compound	space group	theory	ρ × λ (worst axis) [×10⁻¹⁶ Ω m²]
Ag2BiO3	Pnna, no. 52	r²SCAN	350